Crystal & Space group & Theory & Remark & Frequency of the lowest Γ-point optical mode (negative values denote imaginary frequencies) [cm^-1] \\
\hline
Ti2FeN & P63/mmc & LDA & doubtful & 44.65 \\